[hybrid DFT (HSE06)] Cu1 In1 Mg2 S4 (I-42m), Cl_S defect, 1 of 16 replaced (remark: doubtful: it includes the strain energy of another functional's geometry): substitution energy = 1.03 eV
[DFT (PBEsol)] Al1 Ti3 (Pm-3n), Ga_Al defect, 1 of 8 replaced: substitution energy = -0.51 eV
[DFT (PBEsol)] Au2 In2 Sn1 (P-3m1), Li_Au defect, 1 of 12 replaced (remark: doubtful: it relaxed to a cell whose proportions differ from the given one's by over 8%): substitution energy = -0.28 eV
[hybrid DFT (HSE06)] CaPt2O4 (P42/mmc), Cu substituting for Pt, 1 in 8: substitution energy = 0.07 eV
[DFT (r2SCAN)] ordered K2.5Li0.5Sb (R-3m), Cd_Li defect, 1 of 4 replaced (remark: doubtful): substitution energy = 1.02 eV
[r2SCAN+rVV10] Mn2 Se4 Ti1 (P1), I_Se defect (next to 3 Mn and 1 Ti), 1 of 20 replaced (remark: doubtful: it includes the strain energy of another functional's geometry): substitution energy = 0.30 eV
[DFT (r2SCAN)] B-Ta2O5 (C2/c), Ag_Ta defect, 1 of 8 replaced: substitution energy = 13.80 eV
[DFT (PBEsol)] MoIr7 (Fm-3m), Ag substituting for Ir (next to 12 Ir), 1 in 28 (remark: doubtful): substitution energy = 1.39 eV
[DFT (PBEsol)] Ga7P3As4 (R3), Hg substituting for Ga (site 3 of 3), 1 in 14: substitution energy = 1.70 eV
[SevenNet-0+D3(BJ) (machine-learned potential)] hexagonal GaTe (P63/mmc), Mn substituting for Te, 1 in 16: substitution energy = 2.53 eV
[hybrid DFT (HSE06)] Al6 Hf1 Mg1 N8 (C2/m), S_N defect (site 2 of 4), 1 of 16 replaced (remark: doubtful: it includes the strain energy of another functional's geometry): substitution energy = 3.89 eV
[DFT (PBEsol)] Fe2 O9 Sc1 Sr3 (P-3m1), La_Sr defect (site 2 of 2), 1 of 9 replaced (remark: doubtful: the cell isn't fully relaxed): substitution energy = -2.51 eV